{"compound": "T-phase (P42/nmc) ZrO2 (100) film with 8 layers of metal ions and vacuum on both sides", "system": "3.6 × 3.6 × 5.2 Å cell setting, surface peroxide formed by adding 1 O per face per 37 Å² cell", "method": "HSE06 on r2SCAN+rVV10 geometries", "remark": "this method missed its lab check; it may have no barrier to the lower form; only metastable; the k-mesh can miss a band edge", "IE from the bulk valence band edge (two-face mean) [eV]": 7.65}
{"compound": "T-phase (P42/nmc) HfO2 (100) film with 8 layers of metal ions and vacuum on both sides", "system": "Miller indices referred to a 3.6 × 3.6 × 5.2 Å cell, NH substituted for O, 1 per 37 Å² surface cell on each side", "method": "HSE06 on r2SCAN+rVV10 geometries", "remark": "not checked against measurements; the film left that phase as it relaxed, and what it became depends on the search; sensitive to the arrangement of H; the k-mesh can miss a band edge", "ionisation energy I (mean of top and bottom faces) [eV]": 5.89, "average electron affinity (EA) of the top and bottom surfaces [eV]": 1.11, "calculated energy gap (counting any surface states) [eV]": 4.78}